{"compound": "amorphous oxide of Ga and Zn in the atomic ratio 2:1", "system": "Ga atom (bonded to 5 O; 3.95 Å from the defect) at an O vacancy (charge 0; the missing O was bonded to 2 Ga and 1 Zn; nearest metals Ga at 1.4 Å, Zn at 1.7 Å, Ga at 1.8 Å, Zn at 3.3 Å and Ga at 3.5 Å)", "method": "r²SCAN", "remark": "such values missed their lab check; a learned potential made the glass", "C_Q (e²qQ/h) of ⁷¹Ga [MHz]": -8.3, "quadrupole asymmetry parameter η": 0.84}
{"compound": "amorphous Ga-Zn oxide (Ga:Zn = 1:2)", "system": "Ga atom (with a share of the trapped electrons; neighbours O at 1.92, 1.92 and 1.98 Å; nearest metal Zn at 2.62 Å; 3.78 Å from the defect) at an O vacancy holding one H (charge -1; as H on metal; the missing O was bonded to 4 Zn; nearest metals Zn at 1.7 Å, Zn at 2.0 Å, Zn at 2.3 Å, Zn at 2.7 Å and Zn at 3.3 Å)", "method": "r²SCAN", "remark": "such values missed their lab check; a learned potential made the glass; it may ionize in a larger cell; metals trap two of the electrons, and in HSE06 such forms are almost never as stable as charge +1; includes a lasting rearrangement of the glass", "C_Q (e²qQ/h) of ⁷¹Ga [MHz]": -20.9, "quadrupole asymmetry parameter η": 0.68}
{"compound": "amorphous Ga2O3 (a-Ga2O3)", "system": "Ga atom (bonded to 5 O; 2.50 Å from the defect) at an O vacancy with one H 3.0 Å away (charge -1; as H on metal; the missing O was bonded to 3 Ga; the metals nearest to the vacant site are Ga at 1.0 Å, Ga at 1.8 Å, Ga at 2.5 Å, Ga at 3.0 Å and Ga at 3.2 Å)", "method": "HSE06 on r2SCAN geometries", "remark": "such values missed their lab check; a learned potential made the glass; metals trap two of the electrons; includes a lasting rearrangement of the glass", "C_Q (e²qQ/h) of ⁷¹Ga [MHz]": -13.3}
{"compound": "amorphous oxide with a metal composition of In:Ga:Zn = 3:1:1", "system": "Ga atom (bonded to 4 O and 1 H; to 4 O without the defect; 2.04 Å from the defect) at an O vacancy with one H 2.8 Å away (charge -1; as H on metal; the missing O was bonded to 3 In; the metals nearest to the vacant site are In at 1.6 Å, In at 1.8 Å, In at 2.3 Å, In at 3.2 Å and Ga at 3.6 Å)", "method": "HSE06 on r2SCAN geometries", "remark": "such values missed their lab check; a learned potential made the glass; it may ionize in a larger cell; metals trap two of the electrons, and in HSE06 such forms are almost never as stable as charge +1", "C_Q (e²qQ/h) of ⁷¹Ga [MHz]": 17.1}
{"compound": "amorphous oxide with a metal composition of In:Ga:Zn = 2:1:1", "system": "Ga atom (bonded to 4 O; 3.42 Å from the defect) at an O vacancy (charge +2; the missing O was bonded to 2 Ga and 1 Zn; nearest metals Ga at 1.8 Å, Zn at 1.9 Å, Ga at 2.7 Å, Ga at 2.7 Å and Ga at 3.4 Å)", "method": "r²SCAN", "remark": "such values missed their lab check; a learned potential made the glass", "C_Q (e²qQ/h) of ⁷¹Ga [MHz]": 11.6, "quadrupole asymmetry parameter η": 0.77}
{"compound": "amorphous oxide of In and Ga in the atomic ratio 1:2", "system": "Ga atom (bonded to 4 O at 1.77 to 1.93 Å), pristine, quenched model 7", "method": "LAK on r2SCAN geometries", "remark": "such values missed their lab check; a learned potential made the glass", "C_Q (e²qQ/h) of ⁷¹Ga [MHz]": -21.6}
{"compound": "a-InGaZnO4 (low density, 4.75 g/cc)", "system": "Ga atom (bonded to 4 O; 2.99 Å from the defect) at an O vacancy (charge 0; the missing O was bonded to 2 In and 1 Ga; nearest metals In at 1.5 Å, Ga at 1.7 Å, Zn at 2.5 Å, In at 2.7 Å and Ga at 3.0 Å)", "method": "LAK on r2SCAN geometries", "remark": "such values missed their lab check; a learned potential made the glass; includes a lasting rearrangement of the glass", "C_Q (e²qQ/h) of ⁷¹Ga [MHz]": 11.9}
{"compound": "amorphous oxide with a metal composition of In:Ga:Zn = 1:3:2", "system": "Ga atom (bonded to 4 O; 2.88 Å from the defect) at an O vacancy (charge 0; the missing O was bonded to 2 Ga and 1 Zn; nearest metals Ga at 1.5 Å, Ga at 1.5 Å, Zn at 2.0 Å, Ga at 2.9 Å and Zn at 3.5 Å)", "method": "r²SCAN", "remark": "such values missed their lab check; a learned potential made the glass", "C_Q (e²qQ/h) of ⁷¹Ga [MHz]": 23.7, "quadrupole asymmetry parameter η": 0.67}